Calculated properties

YRu2Ga2C (space group P4/mmm), neutral C vacancy, 24-atom cell
functional: r2SCAN
density of states within about 0.4 eV of the Fermi level: 0.400 states/eV per atom

beta-InSe (space group P63/mmc), Mo substituting for Se, 1 in 16
functional: rVV10
net spin moment of the cell: 2 μB
largest spin moment on one atom: 1.589 μB